Computed values

At the PBEsol ΔSCF on r²SCAN+rVV10 geometries level, a surface Co atom (bonded to 9 Co, and to Cl of the adsorbate; 0.1 Å above the adsorbate-free surface's top heavy atom; one of 4 alike) beside intact adsorbed WCl5 on pristine Co(0001) (adsorption density 1.19 nm⁻²) (remark: its lab check passed, but had no case like this; about the mean of a spin-split line) shows a core-level Co 2p3/2 binding-energy shift (relative to the substrate's own line) of -0.24 eV.
At the PBEsol ΔSCF on r²SCAN+rVV10 geometries level, a surface Co atom (bonded to 7 Si, and to Cl of the adsorbate; 0.4 Å below the adsorbate-free surface's top heavy atom) beside intact adsorbed WOCl4 on uncovered (111) face of CoSi₂ with a terminal silicon–cobalt–silicon trilayer (adsorption density 0.91 nm⁻²) (remark: its lab check passed, but had no case like this; partly dissociated, with a bond stretched by over 18%; at best metastable, as a reacted form is lower) shows a core-level Co 2p3/2 binding-energy shift (relative to the substrate's own line) of -0.26 eV.